Q: What does HSE06 (partly with r²SCAN force constants) + T-matrix and Boltzmann transport give for a Ni_In center in bixbyite diindium trioxide (Ia-3) (S6-symmetric In site, charge -1, 2 unpaired electrons, free-carrier scattering excluded, 1×10²⁰ defects cm⁻³) (remark: the same calculation in r2SCAN missed its lab check on dopants that give free carriers; the defect's scattering is probably a little low; leaves out scattering by the defect's spin or reorientation)?
A: The phonon heat conductivity at a temperature of 200 K is 20.8 W/(m·K), the phonon heat conductivity at a temperature of 400 K is 9.02 W/(m·K) and the phonon heat conductivity at a temperature of 600 K is 6.08 W/(m·K).

Q: What does LAK on r²SCAN geometries give for a Zn atom (bonded to 4 O; 2.63 Å from the defect) at interstitial H (charge -1; as a hydroxyl; nearest metals Zn at 2.4 Å, In at 2.5 Å, Zn at 2.6 Å, Zn at 3.0 Å and In at 3.0 Å) in amorphous oxide with a metal composition of In:Ga:Zn = 2:1:2 (remark: such values missed their lab check; a learned potential made the glass; it may ionize in a larger cell; metals trap two of the electrons, and in HSE06 such forms are almost never as stable as charge +1; includes a lasting rearrangement of the glass)?
A: The zinc-67 quadrupolar coupling C_Q is 21.8 MHz.

Task: estimate the finite-field PBEsol result for those unreacted O-H bonds that were held in place (2 per cell) around the step O-H* + O-HfCl3* → (O)2HfCl2* + HCl (earlier: HfCl4 binds at O-H and loses Cl as HCl; one surface proton had also moved) on hydroxylated (001)-oriented monoclinic HfO2 surface with 7.6 × 10¹⁴ bridging OH/cm² (A_cell = 1.1 nm²) (remark: not checked against measurements; each bond is taken as a local mode).
Answer: sum of the infrared intensities of their stretching vibrations before the step, for light polarized along the surface normal 40 km/mol

Task: estimate the r²SCAN on HSE06 geometries result for Nb on Zr's site next to interstitial H in monoclinic ZrO2 (P21/c) (charge -1, spin 1/2, about C1 symmetry, nucleus: O with 3 Zr at 2.15 to 2.20 Å, 1 H at 2.26 Å and 1 Nb at 2.26 Å, 2.26 Å from the atom with the most spin).
Answer: Voronoi atomic spin population ρ 0.015 electrons

Q: What does PBEsol ΔSCF on r²SCAN+rVV10 geometries give for a Si atom (in a molecule with no bond to the surface; bonded to O and 3 C) of intact adsorbed SiMe3(OMe) on silicon (100) surface (2×1) whose dimers each carry one hydrogen atom and one OH group, with all the groups on the same side of the row (0.85 nm⁻² coverage) (remark: not checked against measurements; the surface is metastable, as it has a lower form)?
A: The core-level Si 2p3/2 binding-energy shift (relative to Si bonded to O and 3 C in gaseous SiMe3(OMe)) is -0.14 eV.

Q: What does rev-vdW-DF2 give for Cl transfer to the surface (AlCl3* → AlCl2* + Cl*) on the Al-terminated Al3Ti(110) slab with a preadsorbed Br layer of 8.6 atoms nm⁻² (lateral cell area: 1.4 nm²) (remark: this method missed its lab check on clean surfaces' barriers; the layer has a lower arrangement that the search missed; the surface itself rearranges; the layer rearranges into a higher form than its reference, and a lower one may exist; may include a further rebuilding of the surface; only an estimate, as no saddle converged; it binds differently on the clean surface)?
A: The difference in gas-referenced transition-state energy between the covered and clean surfaces (covered − clean) is 2.18 eV.

Task: estimate the HSE06 result for a Hf_Ge-Hf_Ge pair in quartz-type germanium(IV) oxide (charge +1, spin 1/2, about C1 symmetry, nucleus: Ge with 4 O at 1.72 to 1.75 Å, 3.68 Å from the atom with the most spin) (remark: a lower, rearranged state exists; the isotropic part lacks core polarization).
Answer: ⁷³Ge principal hyperfine coupling constant of smallest magnitude 2.08 MHz, ⁷³Ge principal hyperfine coupling constant of intermediate magnitude 2.33 MHz and ⁷³Ge A-tensor eigenvalue of largest magnitude 2.42 MHz

Q: What does RPBE on r²SCAN geometries give for a Ca_Rh center in rhodium monosilicide (Pnma) (remark: not checked against measurements)?
A: The Ca impurity formation energy, referenced to bulk Ca and bulk Rh is 3.41 eV.